Simulation summary

[r²SCAN] Pb₃SnSe₃Te in R3m, No. 160: E_f = -0.56 eV/atom
[LDA] Na₂InSbI₃Br₃ in P1, No. 1: E_f = -1.32 eV/atom